DFT-PBEsol gives the (1 1 0) surface plane of Co1 Fe1 Sb4 in P2/m, monoclinic (5.6 Å slab) a WF of 4.24 eV.
DFT-r2SCAN predicts that the (110) surface of MoRu2 in C2/m (5.2 Å film) has a WF of 4.53 eV.
DFT-r2SCAN gives the (11-20) surface plane of Ga1 Zr2 in P63/mmc, hexagonal (9.6 Å slab) a WF of 3.98 eV.
DFT-HSE06 predicts that the (1 1 0) surface plane of CsCl-type ScAu (9.5 Å slab) has a WF of 3.81 eV.
DFT-PBEsol predicts that a (001) film of HfNb6Mo2 (about 9 Å thick (on the ordered crystal's own axes)) has a WF of 3.68 eV.
WC predicts that the (1 0 0) surface plane of Cu3 Ni1 in I4/mmm, tetragonal (7.1 Å slab) has a WF of 4.65 eV.
DFT-PBEsol gives the (11-20) surface plane of Ni2 Pd1 Pt1 in R-3m, rhombohedral (4.0 Å slab) a WF of 4.91 eV.
r2SCAN+SOC gives the (0 1 0) surface plane of Hf1 N5 Sc4 in Immm, orthorhombic (8.9 Å slab) (remark: doubtful) a WF of 2.25 eV.
DFT-HSE06 gives the (11-20) surface plane of Ga3 Pd1 Sr2 in P-6m2, hexagonal (4.3 Å slab) a WF of 3.14 eV.
HISS predicts that the (1 0 0) surface plane of C1 N1 O2 Sc4 in I4/mmm, tetragonal (9.0 Å slab) has a WF of 1.93 eV.
DFT-HSE06 gives the (0001) surface plane of GaP (gallium(III) phosphide) in R-3m, rhombohedral (12.7 Å slab) (remark: doubtful: the k-mesh, or the interpolation on it, may be too coarse) a WF of 4.43 eV. In the lab, GaP (F-43m) shows a work function of 4.7 eV.
DFT-PBEsol predicts that the (0 0 1) surface plane of Mn1 Mo5 Nb6 in Immm, orthorhombic (6.7 Å slab) has a WF of 4.73 eV.
DFT (LDA) gives the (1 1 0) surface plane of Hf1 Pd1 Rh1 Sn1 in F-43m, cubic (4.6 Å slab) a WF of 4.08 eV.
mBEEF gives the (11-20) surface of SrCoNi2 in R-3m (8.0 Å film) a WF of 3.39 eV.
r2SCAN+D3(BJ) predicts that the (1 1 0) surface plane of HfS (hafnium monosulfide) in I41md, tetragonal (3.6 Å slab) has a WF of 3.13 eV.
HSEsol gives the (1 1 0) surface plane of Co4 Fe5 Ni1 in P4/m, tetragonal (8.8 Å slab) a WF of 4.10 eV.